TlSe-type In₀.₅Ga₀.₅Se / r2SCAN+SOC (remark: The undoped crystal's own electrons and holes change the coefficient by 10 μV/K or more up to 10²⁰ per cm³ at 300 K, up to 10²⁰ at 600 K and up to 10²⁰ at 900 K, and the second set's often at heavier doping and lower temperature too. Those values hang on the overlap, and on giving electrons and holes the same relaxation time. r2SCAN can close a real gap. HSE06 gives these bands a gap of 0.10 eV) / undoped Seebeck coefficient with scattering by density of states (300 K): -58 μV/K / undoped Seebeck coefficient with scattering by density of states (600 K): -57 μV/K / undoped Seebeck coefficient with scattering by density of states (900 K): -61 μV/K